Calculated properties

When K₃Co₂F₇ (C2, monoclinic) is calculated with r2SCAN+U, the C11 is 106 GPa, the C12 is 36.5 GPa, the C13 is 38.9 GPa, the C22 is 119 GPa, the C23 is 34.6 GPa and the C33 is 116 GPa.

We ran r²SCAN on Sr2Pd2Zn (C2/c) and found that its C44 is 23.2 GPa, its C55 is 29.1 GPa, its C66 is 24.7 GPa, its C15 is -7.9 GPa, its C25 is 4.0 GPa and its C35 is -3.2 GPa.

We ran r²SCAN on Al₂(Se₂O₅)(SeO₃)₂ (Pc, monoclinic) and found that its C11 is 131 GPa, its C12 is 36.0 GPa, its C13 is 38.2 GPa, its C22 is 118 GPa, its C23 is 63.5 GPa and its C33 is 143 GPa.

When YRh5As2 (Immm) is calculated with r²SCAN, the C11 is 244 GPa, the C12 is 123 GPa, the C13 is 137 GPa, the C22 is 362 GPa, the C23 is 165 GPa and the C33 is 251 GPa.

When ulexite (NaCaB₅O₆(OH)₆·5H₂O) is calculated with r2SCAN+rVV10, the C11 is 89.2 GPa, the C12 is 22.4 GPa, the C13 is 24.5 GPa, the C22 is 94.7 GPa, the C23 is 28.5 GPa and the C33 is 70.8 GPa.

We ran r²SCAN on CaYCuSeS₂ (Cmcm, orthorhombic) (remark: elastically unstable) and found that its C44 is -5.1 GPa, its C55 is 32.7 GPa and its C66 is 35.6 GPa.

When BiTi₈O₇ (Cmmm, orthorhombic) is calculated with r²SCAN, the C44 is 79.6 GPa, the C55 is 104 GPa and the C66 is 71.1 GPa.

When Cu7Ag (Fmmm) is calculated with r²SCAN, the C11 is 242 GPa, the C12 is 135 GPa, the C13 is 83.4 GPa, the C22 is 185 GPa, the C23 is 138 GPa and the C33 is 233 GPa.

We ran r2SCAN+rVV10 on Ba8IrZn2 (C2/m) and found that its C46 is -0.3 GPa.

When V4Fe3Co (P4/mmm) is calculated with r²SCAN, the C11 is 249 GPa, the C12 is 84.4 GPa, the C13 is 85.3 GPa, the C33 is 252 GPa, the C44 is 100 GPa and the C66 is 104 GPa.

We ran r2SCAN+rVV10 on CsRbS (P4/nmm, tetragonal) and found that its C11 is 26.4 GPa, its C12 is 15.2 GPa, its C13 is 11.8 GPa, its C33 is 28.5 GPa, its C44 is 6.0 GPa and its C66 is 9.3 GPa.

When C₇H₆AgF₃N₂O₂ (P1̄, triclinic) is calculated with r2SCAN+rVV10, the C11 is 29.8 GPa, the C12 is 19.9 GPa, the C13 is 15.7 GPa, the C22 is 33.0 GPa, the C23 is 14.0 GPa and the C33 is 28.6 GPa.

When La6Bi3Te2Se (C2/m) is calculated with r2SCAN+rVV10, the C11 is 137 GPa, the C12 is 17.1 GPa, the C13 is 21.1 GPa, the C22 is 99.4 GPa, the C23 is 59.8 GPa and the C33 is 94.0 GPa.

When Ca₃Ni₄Zn₂ (C2/m, monoclinic) is calculated with r²SCAN, the C11 is 102 GPa, the C12 is 38.7 GPa, the C13 is 42.4 GPa, the C22 is 145 GPa, the C23 is 57.9 GPa and the C33 is 128 GPa.

We ran r²SCAN on Fe₂Pd₈Sn (C2/m, monoclinic) and found that its C46 is 4.1 GPa.

We ran r²SCAN on Y₄CTe₂Se (P2/m, monoclinic) and found that its C44 is 61.4 GPa, its C55 is 49.6 GPa, its C66 is 54.6 GPa, its C15 is -8.7 GPa, its C25 is 16.7 GPa and its C35 is -1.8 GPa.

When RuP₃O₉ (P2₁/c, monoclinic) is calculated with r²SCAN, the C44 is 33.6 GPa, the C55 is 31.9 GPa, the C66 is 24.7 GPa, the C15 is -3.1 GPa, the C25 is -2.1 GPa and the C35 is -21.3 GPa.

We ran r2SCAN+rVV10 on BaAs₃ (C2/m, monoclinic) and found that its C46 is -0.1 GPa.

We ran r2SCAN+rVV10 on Ba₂SnTe₅ (Pnma, orthorhombic) and found that its C44 is 13.7 GPa, its C55 is 20.4 GPa and its C66 is 17.3 GPa.

When Ni₂ZnAl (P4/mmm, tetragonal) is calculated with r²SCAN, the C11 is 301 GPa, the C12 is 48.3 GPa, the C13 is 167 GPa, the C33 is 186 GPa, the C44 is 130 GPa and the C66 is 12.9 GPa.

We ran r²SCAN on YGe₂ (Cmmm, orthorhombic) and found that its C11 is 167 GPa, its C12 is 63.9 GPa, its C13 is 37.6 GPa, its C22 is 83.9 GPa, its C23 is 65.0 GPa and its C33 is 133 GPa.

We ran r²SCAN on MnPd2 (Pnma) and found that its C11 is 265 GPa, its C12 is 122 GPa, its C13 is 78.2 GPa, its C22 is 200 GPa, its C23 is 132 GPa and its C33 is 260 GPa.

When Fe₃Rh₂Pt (P4/mmm, tetragonal) is calculated with r²SCAN, the C11 is 348 GPa, the C12 is 86.4 GPa, the C13 is 196 GPa, the C33 is 283 GPa, the C44 is 136 GPa and the C66 is 81.4 GPa.

We ran r²SCAN on Ag₂Zn(SCN)₄ (C2/c, monoclinic) and found that its C44 is 4.0 GPa, its C55 is 6.2 GPa, its C66 is 10.5 GPa, its C15 is -1.4 GPa, its C25 is -1.5 GPa and its C35 is -0.4 GPa.